Calculated properties

amorphous SiO2 with 4.1 OH per nm², reaction O-H* + SiH3Cl → O-SiH3* + HCl (first ligand exchange), 1.45 nm² cell | transition-state theory on HSE06-D3(BJ)//r2SCAN+rVV10 (remark: r2SCAN+rVV10 missed its lab check on barriers; one patch of a glass that a learned potential made) | base-10 logarithm of the forward reaction rate constant (s⁻¹) from the adsorbed complex at 300 °C: 1.4 | base-10 logarithm of the forward reaction rate constant (s⁻¹) from the adsorbed complex at 400 °C: 2.8